DFT-PBEsol run on Ag2AlGaSSe3 [P1] finished: reciprocal of the direction-averaged inverse hole effective mass = 0.302 m₀, Hill shear modulus = 17.74 GPa, aggregate Young's modulus Y (VRH) = 47.62 GPa, highest Gamma-point phonon wavenumber of the calculated cell = 403.3 cm^-1, 50th-percentile optical transition energy = 4.683 eV, ΔE_mix vs. C2 Ag2Al2SSe3 and C2 Ag2Ga2SSe3 = 1.374 meV/atom
hybrid DFT (HSE06) run on rhombohedral ordered Sr0.25Ca1.75NH [R3m] (remark: doubtful) finished: reciprocal of the direction-averaged inverse hole effective mass = 2.856 m₀